First-principles data

ωB97X-D3(BJ) gives the gas-phase protolysis Ni(tmeda)Cl2 + (CH3)2NNH2 → Ni(CH3N(CH3)NH)(tmeda)Cl + HCl (tmeda: tetramethylethylenediamine) (remark: a ground state's spin is unsure) a Ni-N distance (new bond in the first product) of 1.84 Å, a Ni-N Mayer bond order (new bond in the first product) of 0.92 and a Hirshfeld charge on the Ni in the first product of 0.23 e.